At the DFT-PBEsol level, PtNiGeSi [Pmn21] (+1.2% biaxial strain in the (001) plane) shows a longest Ni bond length in the first coordination shell of 3.057 Å and an out-of-plane strain normal to (001) of -1.244 %. According to DFT-PBEsol, monoclinic RuNiSi2 [P21, no. 4] ((001) biaxial strain, ε = -1%) has a longest Ni bond length in the first coordination shell of 2.854 Å and an out-of-plane strain normal to (001) of 0.951 %. At the DFT-PBEsol level, monoclinic BaNi2As2 [C2/m, no. 12] ((001) biaxial strain, ε = -1.6%) shows a longest Ni bond length in the first coordination shell of 2.382 Å and an out-of-plane strain normal to (001) of 1.214 %. According to DFT (LDA), orthorhombic NiAuSn8 [C222, no. 21] ((001) biaxial strain, ε = -2%) has a longest Ni bond length in the first coordination shell of 2.669 Å and an out-of-plane strain normal to (001) of 1.175 %. At the DFT-PBEsol level, monoclinic FeNiP2Br2 [Pm, no. 6] (at 6 GPa) shows a longest Ni bond length in the first coordination shell of 2.428 Å and a ΔV/V0 of -6.327 %. According to DFT-PBEsol, CaHfNi4Si4 [C2/m] (+2% uniaxial strain along [100]) has a longest Ni bond length in the first coordination shell of 2.325 Å and a ⟨ε⊥⟩ of -0.694 %. According to DFT-PBE, orthorhombic PtNiSi2 [Pmn21, no. 31] (+2.25% strain applied along the [010] axis) has a longest Ni bond length in the first coordination shell of 2.876 Å and a ⟨ε⊥⟩ of -0.798 %. According to DFT-PBEsol, monoclinic CuNi2O3 [C2/m, no. 12] (-2.4% strain applied along the [001] axis) has a longest Ni bond length in the first coordination shell of 2.090 Å and a ⟨ε⊥⟩ of 0.892 %. At the DFT-PBEsol level, monoclinic PdNi5Al6 [C2/m, no. 12] ((010) biaxial strain, ε = +0.75%) shows a longest Ni bond length in the first coordination shell of 2.535 Å and an out-of-plane strain normal to (010) of -1.028 %. At the DFT (r2SCAN) level, monoclinic Co2PtNiSi4 [Pm, no. 6] (-2.4% strain applied along the [010] axis) shows a longest Ni bond length in the first coordination shell of 2.799 Å and a ⟨ε⊥⟩ of 0.929 %. According to DFT-PBE, monoclinic Ni5Au2 [C2/m, no. 12] ((001) biaxial strain, ε = -1%) has a longest Ni bond length in the first coordination shell of 2.740 Å and an out-of-plane strain normal to (001) of 1.254 %. According to DFT-PBE, MnP-type NiSi ((001) biaxial strain, ε = -2%) has a longest Ni bond length in the first coordination shell of 2.740 Å and an out-of-plane strain normal to (001) of 2.247 %. According to DFT-PBEsol, NiWMo2 [Cmm2] (+1.6% uniaxial strain along [100]) has a longest Ni bond length in the first coordination shell of 3.270 Å and a ⟨ε⊥⟩ of -0.639 %. According to DFT-PBE, monoclinic CoNi3Si4 [Pm, no. 6] ((010) biaxial strain, ε = +4.5%) has a longest Ni bond length in the first coordination shell of 2.833 Å and an out-of-plane strain normal to (010) of -7.166 %. According to DFT-PBE, Pt5Ni3 [Cmm2] (-1% biaxial strain in the (100) plane) has a longest Ni bond length in the first coordination shell of 2.812 Å and an out-of-plane strain normal to (100) of 0.965 %. According to DFT-PBE, E-phase TiNiSi ((001) biaxial strain, ε = -2%) has a longest Ni bond length in the first coordination shell of 2.888 Å and an out-of-plane strain normal to (001) of 1.433 %. At the DFT-PBEsol level, orthorhombic NiCdO4 [Imma, no. 74] (at 6 GPa) shows a longest Ni bond length in the first coordination shell of 1.875 Å and a ΔV/V0 of -14.40 %. At the DFT-PBE level, monoclinic FeCo2NiB4 [Pm, no. 6] ((100) biaxial strain, ε = -4.5%) shows a longest Ni bond length in the first coordination shell of 2.193 Å and an out-of-plane strain normal to (100) of 4.702 %. According to DFT-PBEsol, monoclinic Fe3Ni2 [C2/m, no. 12] ((100) biaxial strain, ε = -2.4%) has a longest Ni bond length in the first coordination shell of 2.995 Å. At the DFT-PBEsol level, orthorhombic Mn2FeNi9 [Cmmm, no. 65] shows a longest Ni bond length in the first coordination shell of 2.494 Å. At the DFT-PBE level, orthorhombic KNaNiF4 [Fmm2, no. 42] (at 7.5 GPa) shows a longest Ni bond length in the first coordination shell of 2.036 Å and a ΔV/V0 of -10.49 %. According to DFT-PBEsol, monoclinic AgCu3Ni2Sn2 [Pm, no. 6] ((001) biaxial strain, ε = -1%) has a longest Ni bond length in the first coordination shell of 2.951 Å and an out-of-plane strain normal to (001) of 1.143 %. At the DFT (r2SCAN) level, monoclinic Ru2CoNiSi8 [Cm, no. 8] (-1% strain applied along the [001] axis) shows a longest Ni bond length in the first coordination shell of 2.383 Å and a ⟨ε⊥⟩ of 0.366 %. According to DFT-PBEsol, orthorhombic CoNiB [Fmmm, no. 69] ((100) biaxial strain, ε = -2.4%) has a longest Ni bond length in the first coordination shell of 2.667 Å and an out-of-plane strain normal to (100) of 2.209 %.